Task: estimate the SevenNet-l3i5 (machine-learned potential) result for KLuFeCl6 [No. 149] (remark: without LO-TO splitting).
Answer: highest zone-center phonon 260 cm⁻¹

Task: estimate the SevenNet-l3i5 (machine-learned potential) result for WFe2Pt [I-4m2] (remark: without LO-TO splitting).
Answer: highest zone-center phonon 217 cm⁻¹

Q: What does DFT-PBEsol give for FeCuSi [No. 194] (remark: not the ground state; without LO-TO splitting)?
A: The highest zone-center phonon is 386 cm⁻¹.

Q: What does PET-OMAD-S+D3(BJ) (machine-learned potential) give for In2GaN3 [No. 115] (remark: without LO-TO splitting)?
A: The highest zone-center phonon is 629 cm⁻¹.

Task: estimate the MACE-MPA-0 (machine-learned potential) result for Ta2IrGe2 [P4/mbm] (remark: without LO-TO splitting).
Answer: highest zone-center phonon 278 cm⁻¹

Q: What does hybrid DFT (HSE06) give for V6WSi [No. 200] (remark: without LO-TO splitting)?
A: The highest zone-center phonon is 318 cm⁻¹.

Q: What does DFT-PBEsol give for Cr5Ru3 [Cmmm] (remark: without LO-TO splitting)?
A: The highest zone-center phonon is 320 cm⁻¹.

Task: estimate the DFT (LDA) result for Ag4PbBi [No. 216] (remark: without LO-TO splitting).
Answer: highest zone-center phonon 223 cm⁻¹

Q: What does DFT-PBEsol give for MgPt2Al [No. 123] (remark: without LO-TO splitting)?
A: The highest zone-center phonon is 357 cm⁻¹.

Q: What does hybrid DFT (HSE06) give for Tl4Bi3Sb [I4/mmm] (remark: without LO-TO splitting)?
A: The highest zone-center phonon is 79 cm⁻¹.

Q: What does DFT-PBEsol give for Y2CuZn4Ga3 [P-4m2] (remark: without LO-TO splitting)?
A: The highest zone-center phonon is 262 cm⁻¹.

Q: What does SevenNet-l3i5 (machine-learned potential) give for Al4SiO4 [No. 36] (remark: without LO-TO splitting)?
A: The highest zone-center phonon is 764 cm⁻¹.